Computed values

Within DFT-LDA, a S dopant on a Te site in In3Y10Te3 (No. 189) (1 in every 6 substituted) (remark: doubtful: it includes the strain energy of another functional's geometry) is found to have a ΔE_sub of -0.55 eV.
Within DFT (PBEsol), a Cd dopant on a Zn site (5-fold site) in Zn2Rh2Sr (No. 69) (1 in every 12 substituted) is found to have a ΔE_sub of 0.59 eV.
A Sc dopant on a Zr site in PdTiZr (No. 129) (1 in every 8 substituted) was studied in DFT (r2SCAN), where its ΔE_sub equals -0.08 eV.
Within r2SCAN+rVV10, a Co dopant on a Ru site in RuYP (No. 189) (1 in every 9 substituted) is found to have a ΔE_sub of 0.84 eV.
A Ta dopant on a Nb site in Pd2Pt5Nb (No. 139) (1 in every 5 substituted) was studied in r2SCAN-L, where its ΔE_sub equals -0.22 eV.
Within hybrid DFT (HSE06), a Cl dopant on a N site in RhCaN (No. 123) (1 in every 8 substituted) is found to have a ΔE_sub of 0.57 eV.
An As dopant on an O site (next to 1 Te) in gamma-TeO2 (1 in every 16 substituted) was studied in DFT (r2SCAN), where its ΔE_sub equals 4.13 eV.
S substituting for Br in Ba2HgO2Br2 (C2/m) (1 in 8) was studied in optPBE-vdW (remark: doubtful: it includes the strain energy of another functional's geometry), where its ΔE_sub equals 2.67 eV.
Within DFT (PBEsol), a Rh dopant on a Co site in Ga2CoIr (No. 123) (1 in every 8 substituted) is found to have a ΔE_sub of -0.65 eV.
Within r2SCAN+D3(BJ), a Sb dopant on a Se site (3-fold site) in rhombohedral Bi2Se3 (No. 166) (1 in every 21 substituted) is found to have a ΔE_sub of 1.53 eV.
A Re dopant on a Ga site in cubic GaAs (1 in every 16 substituted) was studied in DFT-LDA (remark: doubtful: it includes the strain energy of another functional's geometry), where its ΔE_sub equals 3.21 eV.
Within DFT (PBEsol), a Sc dopant on an Y site in Cu2YMg (No. 225) (1 in every 8 substituted) is found to have a ΔE_sub of -0.03 eV.
Within DFT-LDA, a Hg dopant on an In site in φ-In2Ag (1 in every 16 substituted) (remark: doubtful: it includes the strain energy of another functional's geometry) is found to have a ΔE_sub of -0.01 eV.
Within SevenNet-l3i5 (machine-learned potential), an In dopant on a Ge site in Cu2GeS3 (No. 36) (1 in every 6 substituted) is found to have a ΔE_sub of -0.36 eV.
A Mo dopant on a Cu site in stannite SnHgCu2Te4 (1 in every 8 substituted) was studied in hybrid DFT (HSE06) (remark: doubtful), where its ΔE_sub equals 2.95 eV.
Zn substituting for Hg in CsRbCdHgSb2 (P3m1) (1 in 4) was studied in DFT (PBEsol), where its ΔE_sub equals 0.15 eV.